compound  space group  system  theory  remark  result
BaCoZnAl  R3m  +4.5% biaxial strain in the (11-20) plane  TPSS  -  density of states within about 0.2 eV of the Fermi level 0.840 states/eV per atom; mean Fermi velocity 3.057 10⁵ m/s
platinum(IV) sulfide  P6_3mc, No. 186  constrained to the PbS2 lattice  MVS  -  hole mass (harmonic mean over directions) 1.040 m_e
IrNi8  I4/mmm  -  AM05  -  density of states within about 0.2 eV of the Fermi level 1.561 states/eV per atom; spin polarisation near the Fermi level -58.28 %; largest spin moment on one atom 0.719 μB
C4H2N2O4  P21/c  at 3 GPa  rVV10  without LO-TO splitting  highest zone-center phonon frequency 3129 cm⁻¹
K2NiCl5  I4mm  on the lattice of Rb2NiCl5  mBJ  -  net magnetic moment 0.12 μB per atom
Hg2GeSe4  I-42m, No. 121  -  GLLB-SC  -  hole mass (harmonic mean over directions) 0.255 m_e
Mo2Re2S7Te  Pm, No. 6  -  rVV10  -  calculated band gap 0.00 eV
Ba3SiBr2  Immm  -  PET-OMat-S (machine-learned potential)  -  volume 40.3 Å³ per atom
Y2RePt3Si4  P-4m2, No. 115  -  HSE06  -  volume 17.0 Å³ per atom
Ca4Ni4AlCd  Pmmm, No. 47  -  PET-OMat-S (machine-learned potential)  -  formation energy -0.26 eV per atom
Mg2GdAg  I4/mmm, No. 139  under 3 GPa pressure  vdW-DF2  -  calculated band gap 0.00 eV
Ca2NiGe2  C2/m, No. 12  -  MACE-MPA-0 (machine-learned potential)  -  lowest optical phonon at the zone centre (negative if imaginary) 71.64 cm⁻¹
Li4OBr2  I4/mmm  +2% biaxial strain in the (110) plane, other dimensions held  HSE06  -  mean distance to the nearest neighbour 2.159 Å; shortest distance from Li to its first shell of neighbours 1.878 Å; longest distance from Li to its first shell of neighbours 1.971 Å
MoPt2Se4Te2  Cm, No. 8  -  r2SCAN+rVV10  -  net magnetic moment 0.11 μB per atom
Mn3S2Se  P6_3mc, No. 186  -  PBEsol  -  density of states within about 0.4 eV of the Fermi level 0.521 states/eV per atom; spin polarisation near the Fermi level -60.09 %; largest spin moment on one atom 4.132 μB
Cs6RbKHg4P4  Cm, No. 8  constrained to the Cs6RbKAu4P4 lattice  r2SCAN  -  density of states within about 0.4 eV of the Fermi level 0.327 states/eV per atom